First-principles data

compound, symmetry, system, method, remark, result
bare W(110), -, "reaction MoOCl4 → MoOCl3* + Cl* at a full inhibitor layer of 3-hexyne (bound by hexyne → C6H9* + ½ H2; 3.4 per nm²), 1.48 nm² cell", optB88-vdW//r2SCAN+rVV10, "not checked against measurements; a product has no bond to the surface, and might desorb", reaction energy from the separated reactants to the adsorbed products -1.40 eV
rutile magnesium difluoride, No. 136, Cl substituting for F (ClF), r2SCAN with HSE06 band edges, the host's gap may be too narrow, (1+/0) CTL above the VBM 1.64 eV; (1+/0) CTL below the CBM 7.83 eV
non-crystalline In–Ga–Zn oxide with [In]:[Ga]:[Zn] = 2:1:2, -, "O atom (bonded to 2 In, 1 Ga and 1 Zn; 2.86 Å from the defect) at interstitial H (charge -1; as a hydroxyl; nearest metals Ga at 2.5 Å, Ga at 2.6 Å, Zn at 2.7 Å, Zn at 2.7 Å and Zn at 3.0 Å)", r2SCAN, "not checked against measurements; a learned potential made the glass; it may ionize in a larger cell; metals trap two of the electrons, and in HSE06 such forms are almost never as stable as charge +1; includes a lasting rearrangement of the glass; without the cell's charged background, about 0.2 eV higher per unit of positive charge; with the core hole its sign may differ", initial-state chemical shift of the O 1s binding energy from its mean in the defect-free film 0.34 eV; defect-induced initial-state shift in the O 1s binding energy of the same atom 0.10 eV
nitrided SiO2 film on the polar 4H-SiC surfaces, -, Si atom (bonded to 1 H at 1.79 Å and 3 C at 1.84 to 1.85 Å; bonded to the added H; 5.9 Å into the 4H-SiC from the interface at the Si face (0001) of 4H-SiC) at interstitial H (charge +1; 4.5 Å into the 4H-SiC from the interface at the Si face (0001) of 4H-SiC) in a stack, HSE06 ΔSCF, atoms' shifts narrowly missed their lab check; one small model of the interface; the frozen core made Si's shifts 12% too large in test molecules, Si 2p binding energy shift with respect to the average in the interior of defect-free 4H-SiC 1.12 eV
gas-phase dissociative electron attachment e⁻ + Ti(OtBu) → Ti⁻ + OtBu, -, -, ωB97M-V//ωB97X-D3(BJ), "not checked against measurements; unsure, as CCSD(T) disagrees; a ground state's spin is unsure", thermodynamic energy threshold E_thr at 0 K 3.93 eV
abstraction InF3(g) + H(g) → InF2(g) + HF(g), -, -, ωB97M-V//ωB97X-D3(BJ), this method missed its lab check on activation energies, "Δ‡H at 298 K (doublet PES, referenced to separated reactants) -1.9 kJ/mol"
splitting of a free MoSF3 molecule into neutral MoSF2 and F fragments, -, -, CCSD(T)//ωB97X-D3(BJ), not checked against measurements; some of this molecule's thresholds have a large triples correction, BDE(0 K) 4.58 eV
non-crystalline In–Ga–Zn oxide with [In]:[Ga]:[Zn] = 1:3:6, -, "O atom (bonded to 1 In and 3 Zn; 3.13 Å from the defect) at an O vacancy holding two H (charge 0; as two H on metals; the missing O was bonded to 1 In, 1 Ga and 1 Zn; nearest metals Ga at 2.2 Å, Zn at 2.2 Å, In at 2.3 Å, Zn at 3.3 Å and Zn at 3.5 Å)", r2SCAN, not checked against measurements; a learned potential made the glass; with the core hole its sign may differ, initial-state chemical shift of the O 1s binding energy from its mean in the defect-free film 0.01 eV; defect-induced initial-state shift in the O 1s binding energy of the same atom 0.06 eV
gas-phase reaction C6H5NH2 + SiCl(OSiH3)3 → HCl + Si(OSiH3)3(NHC6H5), -, second reactant: a molecular model of a chloride; surface modeled: silica, r2SCAN-D4//ωB97X-D3(BJ), not checked against measurements, enthalpy change from reactants to products at 298 K 24.1 kJ/mol
bare Cu(111) as against amorphous SiO2 with 4.1 × 10¹⁴ OH/cm², -, "initial uptake of tetrakis(ethylmethylamido)hafnium after the inhibitor acetylacetone (enol) (100 Pa; a layer with a one-molecule gap in each cell wherever it stays), precursor partial pressure 10 Pa", transition-state theory on optB88-vdW//r2SCAN+rVV10 (no better than guessing on published processes), "r2SCAN+rVV10 missed its lab check on sticking probabilities; first steps on ideal surfaces, not a film's selectivity; one patch of a glass that a learned potential made; the slab has a lower form; this approach missed its lab check on selectivity; uptake on Cu(111) is rough; uptake on SiO2 may be too high", orders of magnitude by which uptake on Cu(111) is faster than on SiO2 at 150 °C 0.0; orders of magnitude by which uptake on Cu(111) is faster than on SiO2 at 250 °C 0.0; orders of magnitude by which uptake on Cu(111) is faster than on SiO2 at 350 °C -0.3
Gd-substituted wurtzite AlN (8.33% cation-site substitution), -, "(0001) film, equibiaxial strain -3%, one SQS realization (Al44Gd4N48), single polarization domain", PBEsol, the same calculation in r2SCAN+rVV10 missed its lab check, "effective piezoelectric coefficient d33,f of a clamped film along the film normal 2.91 pm/V"
"RuCp2 adsorbed on Ge(100)-(2×1), with one H on each dimer atom", -, "adsorbed as the whole molecule, 0.78 per square nanometre", r2SCAN+rVV10, -, shortest non-bonded adsorbate Ru to surface H distance 3.19 Å
monoclinic HfO2, P21/c, "Ti on Hf's site next to interstitial O, in its lowest form at each charge", HSE06, the supercell may bias an open shell's anisotropy; not checked against measurements, ε(+1/0) − E_VBM at ΔV/V = -1.5% (hydrostatic) 1.131 eV; ε(+1/0) − E_VBM at ΔV/V = +1.5% (hydrostatic) 1.329 eV; thermodynamic transition level ε(+1/0) relative to the valence band maximum under -2% biaxial strain in the (001) plane 1.260 eV; thermodynamic transition level ε(+1/0) relative to the valence band maximum under +2% biaxial strain in the (001) plane 1.290 eV; ε(+1/0) − E_VBM under [100] uniaxial stress at -1% strain 1.181 eV; ε(+1/0) − E_VBM under [100] uniaxial stress at +1% strain 1.292 eV
4H-carborundum, No. 186, "B–C defect pair (B(Si)–C(i)), 4H host, defect with charge 0 and Cs point-group symmetry", HSE06 at r2SCAN's lattice, -, length of the shortest B–C bond at the defect center 1.460 Å
ditantalum silicide, No. 140, "vacancy-mediated Ta self-diffusion jump, d = 3.23 Å, Δ(x, y, z) = (0, -0.33, 0.5) in fractional coordinates", LAK + a wind-force scattering model, the same calculation in r2SCAN missed its lab check; its sign is often wrong in transition metals, electron-wind coefficient K = Z*_wind ρ for current along the jump (negative for a push along the electron flow) -73 μΩ·cm
the reaction CF2O* → CF2* + O* on Ir(211), -, -, harmonic transition-state theory on rev-vdW-DF2, this method missed its lab check on barriers, "200 °C forward rate constant, log10(k/s⁻¹) 4.2; 300 °C forward rate constant, log10(k/s⁻¹) 5.7; 400 °C forward rate constant, log10(k/s⁻¹) 6.7; 300 °C reverse rate constant per site at unit coverages, log10(k/s⁻¹) 0.4; log10 of the reactive sticking coefficient at 300 °C -1.9"